- monoclinic Sr2CuP2O8 in C2/m, O_i× defect, 26-atom supercell: DFT-PBEsol (remark: not the ground state) net spin magnetic moment per cell 2 Bohr magnetons, maximum site-projected spin moment 0.628 Bohr magnetons
- rhombohedral Sc7CoCl12 in R-3, Cl_i× defect, 40-atom supercell: DFT-PBEsol (remark: doubtful) net spin magnetic moment per cell 0.282 Bohr magnetons, maximum site-projected spin moment 0.013 Bohr magnetons
- monoclinic HfS3 in P21/m, Y_Hf defect, sublattice concentration 1/8: mTASK net spin magnetic moment per cell 1 Bohr magnetons, maximum site-projected spin moment 0.082 Bohr magnetons
- tetragonal Al4P2AsSb in I-4, Si_P defect (site 1 of 2), sublattice concentration 1/8: DFT-PBEsol (remark: doubtful) net spin magnetic moment per cell 0.332 Bohr magnetons, maximum site-projected spin moment 0.053 Bohr magnetons